Simulation summary

formula & symmetry & system & experiment & method & result \\
\hline
Rb-Li-Sn compound RbLiSn$_{2}$ & P-1, #2 & - & - & r2SCAN+rVV10 & theoretical E$_{g}$ 0.64 eV \\
bismuth oxide Bi$_{2}$O$_{3}$ & C2, #5 & (10-1) facet, slab: large & - & the study of adsorption in HSE06+D4 (starting from r2SCAN's structures) & E$_{ads}$ of OH (HSE06+D4) 1.61 eV \\
Y4As2S3 & P2/m & - & - & r2SCAN+D4 & volume per atom 25.2 Å^3/atom \\
orthorhombic LaScO3 & Pnma & - & density 5.786 g/cm³ (perovskite, from unit-cell volume) & r2SCAN+rVV10 & ρ 5.83 g cm⁻³; decomposition energy ΔE$_{d}$ (compound minus competing phases) -72 meV atom⁻¹; cohesive energy E$_{c}$ 7.28 eV per atom \\
LiSrOF & Pnma & - & - & hybrid DFT (HSE06) & theoretical E$_{g}$ 5.68 eV \\
ZnPb$_{2}$SeF$_{4}$ & Imm2, #44 & - & - & DFT (r2SCAN) & ΔE$_{f}$ -2.11 eV per atom \\
MoCo2Zn & Fm-3m & - & - & DFT (r2SCAN) & volume per atom 12.3 Å^3/atom \\
Zr$_{6}$Hf$_{6}$Mg$_{2}$CaLi$_{18}$N$_{24}$ & C2/m, #12 & - & - & hybrid DFT (HSE06) & theoretical E$_{g}$ (with SOC) 1.99 eV \\
Zr$_{6}$C$_{2}$N & C2/m, #12 & - & - & DFT (r2SCAN) & ΔE$_{f}$ -0.92 eV per atom \\
iron silicide FeSi & Pm-3m, #221 & (110) facet, no spin & - & DFT (PBEsol) & E$_{vac}$ − E$_{F}$ 5.03 eV \\
Ti-Pd compound Ti$_{2}$Pd$_{5}$ & C2/c, #15 & (51-1) facet & - & DFT (r2SCAN) & γ$_{surf}$ 1.80 J m⁻² \\
lithium lanthanum cobalt hydride Li$_{2}$LaCoH$_{8}$ & P-3m1, #164 & - & - & DFT (r2SCAN) & magnetic moment 0.00 μ_B/atom \\